First-principles data

Task: estimate the r2SCAN+rVV10 result for a Cl atom (bonded to Si; accepting an H bond from N; one of 2 alike) of intact adsorbed SiH2Cl2 on AlN(10-10), with one NH2 on each top Al and one H on each top N (coverage 1.08 per nm²) (remark: partly dissociated, with a bond stretched by over 18%).
Answer: Cl-Si bond distance 2.44 angstrom, r(H···A) as hydrogen-bond acceptor from N–H 2.30 angstrom and vertical position with respect to the top non-H surface atom prior to adsorption 1.4 angstrom

Q: What does r2SCAN+rVV10 give for a Cl atom (bonded to Si and Co of the surface; one of 2 alike) of intact adsorbed SnCl4 on Si-terminated bare CoSi2(111) surface (outermost trilayer Si-Co-Si) (areal coverage of 0.91 per square nanometer) (remark: partly dissociated, with a bond stretched by over 18%; at best metastable, as a reacted form is lower)?
A: The chlorine–silicon bond distance to the surface is 2.27 angstrom, the chlorine–cobalt bond distance to the surface is 2.47 angstrom and the vertical position with respect to the top non-H surface atom prior to adsorption is 1.8 angstrom.